[r²SCAN on r²SCAN+rVV10 geometries] amorphous HfO2 with 6.7 OH per nm², O atom (bonded to H and Si, and to Hf of the surface; donating an H bond to O) of intact adsorbed SiMe3(OH), coverage 0.84 per nm² (remark: one small patch, and a learned potential made the glass): ground-state QTAIM charge of O = -1.50 e, Q_Bader of O (final state, incl. core-hole charge) = -0.90 e, adsorbate's uptake of Bader electrons in response to core ionisation (overstates the charge transfer) = 0.18